First-principles data

crystal	space group	functional	result
SbTeCl	P3m1	r2SCAN+rVV10 shifted to the HSE06 gap	n_o(589 nm) 4.31; c-axis refractive index at 589 nm 3.53
ZrTiIr2Sb2	Pm	r2SCAN shifted to the HSE06 gap	principal refractive index at 589 nm (axis nearly normal to the ab plane) 4.37; refractive index along the b axis at 589 nm 4.39; index of refraction at 589 nm along a principal axis tilted 6° from a 4.39
CsPbMgCl6	P312	r2SCAN+rVV10 shifted to the HSE06 gap	n_o(589 nm) 2.32; c-axis refractive index at 589 nm 1.96
PBr5	Pbcm	r2SCAN+rVV10 shifted to the HSE06 gap	a-axis refractive index at 589 nm 2.59; refractive index along the b axis at 589 nm 2.61; c-axis refractive index at 589 nm 2.45